At the PBE level, the (010) facet of NbTiO4 (space group Cmmm, orthorhombic) (3.4 Å slab) shows a density of states within about 0.2 eV of the Fermi energy of 0.499 states/eV per atom.
According to r²SCAN, the (110) facet of ordered Mg0.75Zn0.25O (space group P4/mmm, tetragonal) (10.6 Å slab) has a theoretical lowest direct bandgap of 3.543 eV.
According to r²SCAN, the (010) facet of aluminum tantalate (space group Pbcn, orthorhombic) (11.3 Å slab) has a surface formation energy of 1.40 J m-2.
At the PBE level, a neutral Si-site vacancy (VSi) (site 1 of 2) in GeSi2N4 (space group Cc, monoclinic) (simulation box of 28 atoms) shows a theoretical max. energy gap near EF of 2.161 eV and a theoretical occupied-unoccupied gap of 0.000 eV.